Calculated properties

Calculations on UTiNb2O10 in Fddd with r2SCAN+rVV10 yield an energy of formation of -3.12 eV per atom.

With DFT-HSE06, we obtain for WN2 in P6422 an energy of formation of -0.13 eV per atom.

With DFT-r2SCAN, we obtain for SrLaZnRuO6 in Pc an energy of formation of -2.39 eV per atom.

Calculations on ScSbS3 in P21/m with DFT-r2SCAN yield an energy of formation of -1.20 eV per atom.

Calculations on Ca7Zr4TiO16 in Cm with DFT-r2SCAN yield an energy of formation of -3.42 eV per atom.

With DFT-r2SCAN, we obtain for HgBeSi2N4 in I-4 an energy of formation of -0.68 eV per atom.

With DFT-r2SCAN, we obtain for Ta2BeB in P21/m an energy of formation of -0.64 eV per atom.

Calculations on ZrCuGe2 in P4/nmm with DFT-r2SCAN yield an energy of formation of -0.51 eV per atom.

With DFT-r2SCAN, we obtain for MgPt5As in P4/mmm an energy of formation of -0.54 eV per atom.

With DFT-r2SCAN, we obtain for Er2CuSb4 in P-4m2 an energy of formation of -0.75 eV per atom.

Calculations on Ac2InTe in Cmcm with DFT-r2SCAN yield an energy of formation of -1.21 eV per atom.

With DFT-r2SCAN, we obtain for AgCd2GaS4 in I-42m an energy of formation of -0.72 eV per atom.

Calculations on HfTi3N4 in Cmmm with DFT-r2SCAN yield an energy of formation of -1.92 eV per atom.

With r2SCAN+U, we obtain for CuNiMnO4 in P4122 an energy of formation of -1.37 eV per atom.

With DFT-r2SCAN, we obtain for double perovskite strontium aluminum tantalate in Fm-3m an energy of formation of -3.38 eV per atom.

Calculations on BaIn6Sn in P4/mmm with DFT-r2SCAN yield an energy of formation of -0.30 eV per atom.

With DFT-r2SCAN, we obtain for TbMoO4Cl in C2/m an energy of formation of -2.75 eV per atom.

Calculations on Ta2WBe2 in P4/mbm with DFT-r2SCAN yield an energy of formation of -0.27 eV per atom.

With DFT-r2SCAN, we obtain for Hf3ZnO in Cmcm an energy of formation of -1.23 eV per atom.

With r2SCAN+rVV10, we obtain for Zn2BeSe3 in I-4m2 an energy of formation of -0.84 eV per atom.

Calculations on TaVN in P4/nmm with DFT-r2SCAN yield an energy of formation of -1.00 eV per atom.

With DFT-r2SCAN, we obtain for Ga2AlAsTe3 in P2221 an energy of formation of -0.45 eV per atom.

With DFT-r2SCAN, we obtain for Ca3Rh4Ge4 in I-43m an energy of formation of -0.83 eV per atom.

Calculations on ThNiCu in Pmma with DFT-r2SCAN yield an energy of formation of -0.30 eV per atom.